Calculated properties

transition-state theory on optB88-vdW//r²SCAN+rVV10 gives the reaction C8H18O3P* + H2O → OctPO3H2 + OH* at a full inhibitor layer of octylphosphonic acid (bound by OctPO3H2 → PC8H18O3* + ½ H2; 5.7 per nm²) on bare Ru(0001) (1.57 nm² cell, gas at 10 Pa) (remark: r2SCAN+rVV10 missed its lab check on layers' densities and losses; a higher saddle may lie on the way; other bonds change too) a log10 of the reverse rate constant in s⁻¹ (250 °C) of 12.1 and a log10 of the reaction probability per collision (250 °C) of -25.8. transition-state theory on rev-vdW-DF2//r²SCAN+rVV10 gives the reaction Ru(tmm)(CO)3 → C7H5O3Ru* + H* (by C-H scission, and then H2O leaves to the gas; Ru(tmm)(CO)3 = tricarbonyl(trimethylenemethane)ruthenium) at a full inhibitor layer of ethanol (bound by EtOH + OH* → C2H5O* + H2O; 5.7 per nm²), less one molecule per cell, on wurtzite CoO(0001) with 5.7 bridging OH per nm² (a model of native cobalt oxide) (A = 1.40 nm², P = 10 Pa) (remark: not checked against measurements; from a constrained structure, not a true saddle; other bonds change too; the inhibitors move aside, over an unknown barrier; this method nearly closes the oxide's gap; with estimated vibrations) a log10 of the reverse rate constant in s⁻¹ (250 °C) of 6.3. transition-state theory on optB88-vdW//r²SCAN+rVV10 gives the reaction [C4H9S]* + MoO2Br2 → Br* + [C4H9S]MoO2Br* at a full inhibitor layer of butanethiol (bound by BuSH → C4H9S* + ½ H2; 5.6 per nm²), less one molecule per cell, on clean TiN(100) surface (A = 1.78 nm², P = 10 Pa) (remark: not checked against measurements; a higher saddle may lie on the way; from a constrained structure, not a true saddle; in the adsorbed product the ligand only bridges to the surface; other bonds change too; the reference layer relaxed to a lower form; the top is only an upper limit; the top may be a constrained point on the way into the layer; the top of the way in, as none of the reaction's own was located; with estimated vibrations) a log10 of the reverse rate constant in s⁻¹ (400 °C) of -1.5. transition-state theory on rev-vdW-DF2//r²SCAN+rVV10 gives the reaction C4H9S* → C4H9* + S* at a full inhibitor layer of butanethiol (bound by BuSH → C4H9S* + ½ H2; 5.9 per nm²) on clean Cu(100) surface (supercell area of 1.01 nm²) (remark: r2SCAN+rVV10 missed its lab check on layers' densities and losses; the products may lie far above their lowest places; with estimated vibrations) a log10 of the reverse rate constant in s⁻¹ (250 °C) of 8.7.